Calculated properties

- D0a NbNi₃: r²SCAN mismatch between the occupied Ni d states and those of Cu 0.82 eV
- Ni₃Te₄ in C2/m, No. 12: r²SCAN mismatch between the occupied Ni d states and those of Cu 0.77 eV
- Ni₂P₃Si in P2₁, No. 4: r²SCAN mismatch between the occupied Ni d states and those of Cu 0.24 eV
- pyrite-type NiP₂: r²SCAN mismatch between the occupied Ni d states and those of Cu 0.31 eV